Calculated properties

According to r2SCAN+rVV10, perovskite SrHfO3 with 1 Bi for Sr and 1 Li for Sr in 8 formula units (lowest arrangement found, stress-free, space group Pm) (remark: not checked against measurements) has an effective coordination number of Bi of 5.3, a largest deviation of Bi from its ideal lattice site of 0.43 Å, a ⟨Li–X⟩ bond length of 2.016 Å, a shortest Li–ligand distance of 1.977 Å, an effective coordination number of Li of 2.8 and a largest deviation of Li from its ideal lattice site of 0.89 Å.